Calculated properties

With r²SCAN, we obtain for B incorporated on the Si sublattice neighboring antisite C on the Si sublattice in 4H-SiC (4H polytype, charge 0, C1 symmetry, local vibrational mode: the 2nd highest of 5 found about its light atoms, mostly of atoms other than the defect's C and B, in a phonon gap) (remark: further local modes may be missing) a share of the mode's kinetic energy (on a C 1.64 Å from the defect's B, the higher in share of 2 such) of 0.18, a share of the mode's kinetic energy (on a C 1.65 Å from the defect's B) of 0.18, a share of the mode's kinetic energy (on a C 1.69 Å from the defect's C, the higher in share of 2 such) of 0.12, a share of the mode's kinetic energy (on a C 1.64 Å from the defect's B, the lower in share of 2 such) of 0.04, a share of the mode's kinetic energy (on the defect's B) of 0.04 and a share of the mode's kinetic energy (on a C 1.68 Å from the defect's C) of 0.03.
With r²SCAN, we obtain for B on Al's site next to Ca on Al's site in wurtzite AlN (P63mc) (charge -1, Cs symmetry, local vibrational mode: the highest of 3, mainly a stretch of N-B) a share of the mode's kinetic energy (on the defect's B) of 0.60, a share of the mode's kinetic energy (on an N 1.45 Å from the defect's B) of 0.34 and an angle of the motion from the c axis (for the defect's B) of 8 degrees.
Calculations on interstitial N next to interstitial N in wurtzite GaN (P63mc) (charge +1, C1 symmetry, local vibrational mode: the 5th highest of 7, in a phonon gap) with r²SCAN yield a share of the mode's kinetic energy (on an N 1.40 Å from the defect's N, the higher in share of 2 such) of 0.58, a share of the mode's kinetic energy (on one of the defect's two N) of 0.08, a share of the mode's kinetic energy (on a nearby N) of 0.06, a share of the mode's kinetic energy (on a Ga 1.86 Å from the defect's N) of 0.04, a share of the mode's kinetic energy (on a Ga 1.88 Å from the defect's N) of 0.04 and a share of the mode's kinetic energy (on an N 1.40 Å from the defect's N, the lower in share of 2 such) of 0.03.
Calculations on Al incorporated on the Zn sublattice neighboring Li incorporated on the Zn sublattice in zincite (ZnO) (charge 0, Cs symmetry, local vibrational mode: the 9th highest of 10, in a phonon gap) with r²SCAN yield a share of the mode's kinetic energy (on the defect's Al) of 0.31, a share of the mode's kinetic energy (on an O 1.80 Å from the defect's Al, the higher in share of 2 such) of 0.14, a share of the mode's kinetic energy (on an O 1.79 Å from the defect's Al) of 0.13, a share of the mode's kinetic energy (on a nearby Zn) of 0.07, a share of the mode's kinetic energy (on an O 1.80 Å from the defect's Al, the lower in share of 2 such) of 0.06 and a share of the mode's kinetic energy (on an O 1.76 Å from the defect's Al) of 0.03.
With r²SCAN, we obtain for F incorporated on the O sublattice neighboring Si incorporated on the La sublattice in hexagonal La2O3 (P-3m1, No. 164) (charge +2, at a 6-fold site of O, Cs symmetry, local vibrational mode: the 2nd highest of 4) a share of the mode's kinetic energy (on the defect's Si) of 0.47, a share of the mode's kinetic energy (on an O 1.65 Å from the defect's Si, the highest in share of 3 such) of 0.33, a share of the mode's kinetic energy (on an O 1.65 Å from the defect's Si, the 2nd highest in share of 3 such) of 0.15, a share of the mode's kinetic energy (on an O 1.65 Å from the defect's Si, the 3rd highest in share of 3 such) of 0.03 and an angle of the motion from the c axis (for the defect's Si) of 89 degrees.
Calculations on C incorporated on the P sublattice neighboring Si incorporated on the In sublattice in zincblende InP (F-43m, No. 216) (charge 0, C3v symmetry, local vibrational mode: the 6th highest of 6 found about its light atoms, 2-fold degenerate, in a phonon gap) with r²SCAN (remark: further local modes may be missing) yield a share of the mode's kinetic energy (on the defect's Si) of 0.28, a share of the mode's kinetic energy (on a P 2.37 Å from the defect's Si, the highest in share of 3 such) of 0.16, a share of the mode's kinetic energy (on a P 2.37 Å from the defect's Si, the 2nd highest in share of 3 such) of 0.15 and a share of the mode's kinetic energy (on a P 2.37 Å from the defect's Si, the 3rd highest in share of 3 such) of 0.14.